We ran WC on Na2Li in P-3m1 and found that its density of states within about 0.4 eV of the Fermi level is 0.463 states/eV per atom, its Drude plasma energy (mean over directions) is 5.884 eV, its Drude plasma energy (in the basal plane) is 5.950 eV, its Drude plasma energy (along c) is 5.750 eV, its resistivity times mean free path, ρλ (mean over directions) is 13.73 10⁻¹⁶ Ω m² and its resistivity times mean free path, ρλ (in the basal plane) is 13.44 10⁻¹⁶ Ω m². When B substituting for P (next to 2 Mo and 4 Ta) in TaWMo2P4 in Pmm2 (12.5% B) is calculated with DFT-PBEsol, the density of states within about 0.4 eV of the Fermi level is 0.361 states/eV per atom. We ran DFT (r2SCAN) on Al6CuRh in P4/mmm, No. 123 (remark: doubtful) and found that its density of states within about 0.4 eV of the Fermi level is 0.380 states/eV per atom. We ran DFT-PBE on ordered W0.75Mo0.25N in Cm, No. 8 and found that its density of states within about 0.4 eV of the Fermi level is 0.537 states/eV per atom. We ran DFT-PBEsol on TiHf7C5 in Cm, No. 8 and found that its density of states within about 0.4 eV of the Fermi level is 0.423 states/eV per atom and its energy of mixing from Hf8C5 and Ti8C5 in the R-3m structure is 14.63 meV/atom. We ran SCAN on Ta substituting for Hf in C15 HfZn2 in Fd-3m (12.5% Ta) (remark: doubtful) and found that its density of states within about 0.4 eV of the Fermi level is 0.842 states/eV per atom. When ReMoS2Te2 in Imm2, No. 44 is calculated with DFT (r2SCAN), the density of states within about 0.4 eV of the Fermi level is 0.406 states/eV per atom. We ran r2SCAN+SOC on MoWGe2Si2 in I41md and found that its density of states within about 0.4 eV of the Fermi level is 0.140 states/eV per atom. When Br(Te) (7-fold site) in Rh3Te2 in Cmcm, No. 63 (doped with 12.5% bromine) is calculated with DFT-PBEsol, the density of states within about 0.4 eV of the Fermi level is 0.695 states/eV per atom. We ran optB88-vdW on O(i)[0] in Mo (54 atoms per supercell) and found that its density of states within about 0.4 eV of the Fermi level is 0.659 states/eV per atom. When IrRuO4 in P-421m, No. 113 is calculated with DFT (r2SCAN), the density of states within about 0.4 eV of the Fermi level is 0.457 states/eV per atom. When B8 AlAs is calculated with PBE+D3(BJ), the density of states within about 0.4 eV of the Fermi level is 0.211 states/eV per atom. We ran DFT-PBEsol on B substituting for Ge in Si4GeC3 in P-43m (1 in 4) (remark: doubtful) and found that its density of states within about 0.4 eV of the Fermi level is 0.176 states/eV per atom. When Sb(Sn) (site 4 of 5) in ordered Si0.5Sn0.5 in R3m, No. 160 (doped with 5% antimony) is calculated with DFT-PBE, the density of states within about 0.4 eV of the Fermi level is 0.136 states/eV per atom. When Ge(As) in CuPt-type GaAs0.5Sb0.5 (sublattice concentration 1/7) is calculated with PBE+D3, the density of states within about 0.4 eV of the Fermi level is 0.130 states/eV per atom. When B1 InN is calculated with PBE+D4 (remark: doubtful), the density of states within about 0.4 eV of the Fermi level is 0.041 states/eV per atom. We ran optB86b-vdW on ordered W0.5Mo0.5Te2 in Pmn21, No. 31 and found that its density of states within about 0.4 eV of the Fermi level is 0.333 states/eV per atom. We ran AM05 on a neutral Mo-on-Ge antisite in MoGeSi in I4mm (27-atom cell) and found that its density of states within about 0.4 eV of the Fermi level is 0.342 states/eV per atom. When Sc(Zr) in C15 V2Zr (sublattice concentration 1/8) is calculated with SCAN (remark: doubtful), the density of states within about 0.4 eV of the Fermi level is 1.785 states/eV per atom. We ran SCAN on Ta(Mo) in a sheet of MoSnS4 (doped with 25% tantalum) and found that its density of states within about 0.4 eV of the Fermi level is 0.340 states/eV per atom. When Pt3IrGeSi3 in Pm, No. 6 is calculated with LAK, the density of states within about 0.4 eV of the Fermi level is 0.231 states/eV per atom. We ran rSCAN on TiHf2CN2 in P-3m1, No. 164 and found that its density of states within about 0.4 eV of the Fermi level is 0.315 states/eV per atom. When Mg in R-3m, No. 166 is calculated with LAK, the density of states within about 0.4 eV of the Fermi level is 0.376 states/eV per atom. When thiospinel Co2CuS4 is calculated with WC, the density of states within about 0.4 eV of the Fermi level is 0.488 states/eV per atom.